An O atom (bonded to 3 In; 3.52 Å from the defect) at interstitial H (charge -1; as H on metal; nearest metals In at 1.7 Å, Zn at 1.8 Å, In at 2.1 Å, In at 3.3 Å and In at 3.4 Å) in amorphous In-Zn-O with In:Zn = 2:1 was studied in r2SCAN (remark: such values missed their lab check; a learned potential made the glass; usually not the lowest form at this charge), where its quadrupole coupling C_Q of ¹⁷O equals 4.42 MHz and its field-gradient asymmetry η equals 0.25.
Within HSE06, a Si atom (bonded to 1 F at 1.57 Å and 3 O at 1.58 to 1.61 Å; bonded to the added F; 4.3 Å into the amorphous SiO2 from the interface) at a Si dangling bond (backed by three O) with added F (charge 0; 4.6 Å into the amorphous SiO2 from the interface) in a stack of Si(110) with an overlayer of SiO2 (remark: one small model of the interface) is found to have an intrinsic-atomic-orbital (IAO) charge of Si (ground state) of 1.92 e.
An O atom (bonded to 3 Ga; 3.45 Å from the defect) (the lower in coupling of 2 such) at an O vacancy with one H 2.4 Å away (charge -1; as H on metal; the missing O was bonded to 4 Ga; the metals nearest to the vacant site are Ga at 1.2 Å, Ga at 1.5 Å, Ga at 3.2 Å, Ga at 3.4 Å and Ga at 3.4 Å) in amorphous Ga2O3 was studied in LAK on r2SCAN geometries (remark: such values missed their lab check; a learned potential made the glass; metals trap two of the electrons), where its quadrupole coupling C_Q of ¹⁷O equals 3.92 MHz.
Within HSE06, Cd on Ga's site next to Sn on Ga's site in wurtzite GaN (P63mc) (charge +1, spin 1/2, about Cs symmetry, nucleus: Sn with 4 N at 2.02 to 2.05 Å, part of the defect, 5.2 Å from the atom with the most spin) (remark: the isotropic part lacks core polarization) is found to have a principal ¹¹⁹Sn hyperfine value (smallest in size) of 27.1 MHz, a principal ¹¹⁹Sn hyperfine value (middle in size) of 38.1 MHz and a principal ¹¹⁹Sn hyperfine value (largest in size) of 38.1 MHz.
gaseous BrCN (name: cyanogen bromide) was studied in binary-encounter-Bethe (BEB) theory on G0W0 levels//ωB97X-D3(BJ) (remark: not checked against measurements), where its total electron-impact ionization cross section at 100 eV equals 6.67 Å², its total electron-impact ionization cross section at 200 eV equals 5.30 Å², its total electron-impact ionization cross section at 500 eV equals 3.11 Å² and its total electron-impact ionization cross section at 1000 eV equals 1.88 Å².
gas-phase ligand exchange between WOF4 and In(CH3)3 to form WO(CH3)F3 and In(CH3)2F was studied in ωB97M-V//ωB97X-D3(BJ) (remark: not checked against measurements), where its transition-state enthalpy at 298 K (relative to the separated reactants, singlet path, step 1 of 2) equals -32.6 kJ/mol.
Within RPBE on rescaled r2SCAN geometries, a self-supporting film (orientation (001), thickness 0.59 nm) of TaAs (#109) (non-symmetric slab, 4 layers of atoms, tantalum-terminated upper face decorated with ordered nitrogen adatoms at an areal density of 8.4 nm⁻²) (remark: not checked against measurements) is found to have an adsorption energy per N atom (against ½ N2, negative if bound, without zero-point energy) of -1.11 eV.
Within r2SCAN, a Ga atom (bonded to 4 O; 3.61 Å from the defect) at an O vacancy holding two H (charge +2; as one H on metal and a hydroxyl; the missing O was bonded to 2 Ga and 2 Zn; nearest metals Ga at 1.7 Å, Ga at 2.3 Å, Zn at 2.4 Å, Zn at 2.5 Å and Ga at 3.5 Å) in amorphous Ga-Zn oxide (Ga:Zn = 2:1) (remark: not checked against measurements; a learned potential made the glass; without the cell's charged background, about 0.2 eV higher per unit of positive charge; with the core hole its sign may differ) is found to have an initial-state Ga 1s binding-energy shift (relative to its element's mean in the defect-free film) of 0.14 eV and an initial-state Ga 1s binding-energy shift (relative to the same atom without the defect) of 0.13 eV.
The band of the Si-O stretch of OH bonded to Si (2 modes per cell) at the reacting site before the step Hf-O-H* + InMe3 → Hf-O-InMe2* + CH4 (earlier: HfCl4 binds at O-H and loses Cl as HCl, then H2O replaces the grafted group's Cl with OH, releasing HCl (three times)) on α-cristobalite SiO2(101) slab bearing 4.9 single silanols (≡Si-OH) per square nanometer of surface (simulation cell of 1.6 nm²) was studied in r2SCAN+rVV10 (remark: such values missed their lab check in r2SCAN+rVV10), where its harmonic wavenumber (intensity-weighted mean) equals 949 cm-1 and its harmonic wavenumber with D in place of H equals 956 cm-1.
Within HSE06, the chlorine–niobium complex (Cl_O–Nb_Zr) in m-ZrO2 (lowest formation energy configuration for each q) (remark: the supercell may bias an open shell's anisotropy; not checked against measurements) is found to have a slope of the formation energy with tensile biaxial strain in the (001) plane (charge +1, Fermi level at the valence band top) of -174 meV/% and a slope of the formation energy with tensile strain under uniaxial stress along [100] (charge +1, Fermi level at the valence band top) of 23 meV/%.
atomic I adsorbed on Co/Si-terminated CoSi(100) precovered with 5.1 I per nm² (1.17 nm² cell) was studied in optB88-vdW//rev-vdW-DF2 (remark: the same calculation in rev-vdW-DF2 missed its lab check on clean surfaces; the layer rearranges into a higher form than its reference, and a lower one may exist; the search may have missed a lower arrangement of the layer), where its adsorption energy (negative if bound) equals -1.34 eV and its change in adsorption energy from the clean surface (positive if weaker) equals 1.35 eV.
An oxygen–zirconium divacancy (V_O–V_Zr) in HfZrO4 (#7) (at an O site coordinated by 2 Hf and 2 Zr (mean distance 2.19 Å), magnetic moment 0 μB in charge state +2 and 1 μB in charge state +1, metastable configuration in charge state +1) was studied in r2SCAN, where its mass-weighted displacement ΔQ between the charge states (+2/+1) equals 6.64 amu^½ Å and its largest displacement of an atom between the charge states (+2/+1) equals 1.08 Å.
Within harmonic transition-state theory on RPBE//rev-vdW-DF2, the elementary step Al(CH3)Cl* + * → Al(CH3)* + Cl* on Rh(100) (remark: the path may rise further; only an estimate, as no saddle converged) is found to have a log10 of the forward rate constant in s⁻¹ (200 °C) of 7.3, a log10 of the forward rate constant in s⁻¹ (300 °C) of 8.2, a log10 of the forward rate constant in s⁻¹ (400 °C) of 8.8 and a log10 of the backward rate constant in s⁻¹ (300 °C, per site at unit coverages) of 3.7.
Within G0W0@ωB97X-D3(BJ)//ωB97X-D3(BJ), gaseous Cu(acac)(PF3) (name: (acetylacetonato)(trifluorophosphine)copper) (remark: not checked against measurements) is found to have a binding energy of occupied level 13 (counted from the highest, with levels of like energy grouped) of 14.2 eV, a binding energy of occupied level 14 (counted from the highest, with levels of like energy grouped) of 14.4 eV, a binding energy of occupied level 15 (counted from the highest, with levels of like energy grouped) of 14.9 eV, a binding energy of occupied level 16 (counted from the highest, with levels of like energy grouped) of 16.0 eV, a binding energy of occupied level 17 (counted from the highest, with levels of like energy grouped) of 16.2 eV and a binding energy of occupied level 18 (counted from the highest, with levels of like energy grouped) of 16.3 eV.
the reaction Rh(CH2CHCH2)(CO)2* → Rh(CH2CCH2)(CO)2* + H* on Si-terminated MnP-type RhSi(011) (axes b < a < c) precovered with 12.6 H per nm² (A = 1.58 nm²) was studied in RPBE//rev-vdW-DF2 (remark: the layer rearranges into a higher form than its reference, and a lower one may exist; the barrier may be too low, as DFT didn't follow the whole path; the reactant is unbound in this method, so this means little), where its activation barrier from the adsorbed reactant equals 1.86 eV.
F⁻-induced Si–O bond scission in the SiO2 model cluster SiF3-OSi(OH)3 in water (4 added explicit waters, c(etchant) = 1 mol/L, along the associative path) was studied in PBE0-D3(BJ)/SMD//B3LYP-D4 (remark: this method missed its lab check), where its Gibbs energy of the reactant complex relative to the separated reactants (25 °C) equals -0.6 kJ/mol, its Gibbs energy of the first transition state relative to the separated reactants (Si-F forms, 25 °C) equals 5.2 kJ/mol, its Gibbs energy of the first intermediate relative to the separated reactants (adduct, 25 °C) equals -41.4 kJ/mol, its Gibbs energy of the second transition state relative to the separated reactants (Si-O forms, 25 °C) equals -20.1 kJ/mol, its Gibbs energy of the second intermediate relative to the separated reactants (adduct, 25 °C) equals -31.0 kJ/mol and its Gibbs energy of the third intermediate relative to the separated reactants (adduct, 25 °C) equals 2.9 kJ/mol.